First-principles data

amorphous In-Zn-O with In:Zn = 2:1, random O atom, defect-free / r²SCAN with a full core hole (remark: such values missed their lab check; a learned potential made the glass) / max E_centroid across 64 sites for O K-edge XAS (528–548 eV, 1 eV broadening, calibrated on the measured ZnO peak): 538.97 eV / 1σ scatter in the centre of gravity of the oxygen K-edge absorption among 64 sites: 0.22 eV / centroid of the O K-edge X-ray absorption spectrum from 528 to 548 eV, broadened by 1 eV, aligned to the experimental peak of ZnO and averaged over the 4 O sites coordinated by 2 In and 1 Zn: 538.47 eV / centroid of the O K-edge X-ray absorption spectrum from 528 to 548 eV, broadened by 1 eV, aligned to the experimental peak of ZnO and averaged over the 9 O sites coordinated by 2 In and 2 Zn: 538.43 eV / normalized first moment of the O K-edge absorption spectrum over 528–548 eV (1 eV broadening, calibrated to the measured ZnO peak, 10-site average for O bound to 3 In): 538.24 eV / centroid of the O K-edge X-ray absorption spectrum from 528 to 548 eV, broadened by 1 eV, aligned to the experimental peak of ZnO and averaged over the 26 O sites coordinated by 3 In and 1 Zn: 538.24 eV
amorphous multicomponent oxide with In, Ga and Zn cations in a mole ratio of 1:4:1, O atom (of those within 4 Å) whose 1s level changes most at an O vacancy (charge +2) / r²SCAN with half a core hole (remark: such values missed their lab check; a learned potential made the glass; most sites include a lasting rearrangement of the glass) / max E_centroid across 34 sites for O K-edge XAS (528–548 eV, 1 eV broadening, calibrated on the measured ZnO peak): 539.62 eV / 1σ scatter in the centre of gravity of the oxygen K-edge absorption among 34 sites: 0.35 eV / centroid of the O K-edge X-ray absorption spectrum from 528 to 548 eV, broadened by 1 eV, aligned to the experimental peak of ZnO and averaged over the 4 O sites coordinated by 2 Ga and 1 Zn: 539.10 eV / normalized first moment of the O K-edge absorption spectrum over 528–548 eV (1 eV broadening, calibrated to the measured ZnO peak, 11-site average for O bound to 3 Ga): 539.20 eV / centroid of the O K-edge X-ray absorption spectrum from 528 to 548 eV, broadened by 1 eV, aligned to the experimental peak of ZnO and averaged over the 3 O sites coordinated by 1 Ga and 2 Zn: 539.01 eV / centroid of the O K-edge X-ray absorption spectrum from 528 to 548 eV, broadened by 1 eV, aligned to the experimental peak of ZnO and averaged over the 3 O sites coordinated by 2 In and 2 Ga: 538.74 eV
amorphous In-Ga-Zn oxide (In:Ga:Zn = 3:2:1), random O atom, defect-free / r²SCAN with half a core hole (remark: such values missed their lab check; a learned potential made the glass) / O K-edge XAS centroid (528–548 eV, 1 eV broadening, calibrated to the measured ZnO peak, averaged over 64 sites): 538.76 eV / O K-edge absorption centroid (528–548 eV, 1 eV broadening, calibrated to the measured ZnO peak, minimum over 64 sites): 538.06 eV / max E_centroid across 64 sites for O K-edge XAS (528–548 eV, 1 eV broadening, calibrated on the measured ZnO peak): 539.37 eV / 1σ scatter in the centre of gravity of the oxygen K-edge absorption among 64 sites: 0.30 eV / centroid of the O K-edge X-ray absorption spectrum from 528 to 548 eV, broadened by 1 eV, aligned to the experimental peak of ZnO and averaged over the 16 O sites coordinated by 2 In and 1 Ga: 538.62 eV / centroid of the O K-edge X-ray absorption spectrum from 528 to 548 eV, broadened by 1 eV, aligned to the experimental peak of ZnO and averaged over the 6 O sites coordinated by 2 In and 2 Ga: 538.80 eV
amorphous form of InGaZnO₄, O atom (of those within 4 Å) whose 1s level changes most at an O vacancy (charge +2) / r²SCAN with half a core hole (remark: such values missed their lab check; a learned potential made the glass; some sites include a lasting rearrangement of the glass) / centroid of the O K-edge X-ray absorption spectrum from 528 to 548 eV, broadened by 1 eV, aligned to the experimental peak of ZnO and averaged over the 7 O sites coordinated by 1 In and 2 Ga: 538.91 eV / E_centroid (O K-edge XAS, 528–548 eV, 1 eV broadening, calibrated to expt. ZnO peak, avg. of the 8 sites bonded to 1 In + 1 Ga + 1 Zn): 538.79 eV / E_centroid (O K-edge XAS, 528–548 eV, 1 eV broadening, calibrated to expt. ZnO peak, avg. of the 11 sites bonded to 1 In + 1 Ga + 2 Zn): 538.64 eV / chemical shift of the O K-edge NEXAFS onset from the same atom's defect-free value, mean across 71 sites: -0.10 eV / minimum signed shift among 71 sites of the O K-edge NEXAFS onset from that of the same atom in the defect-free cell: -1.15 eV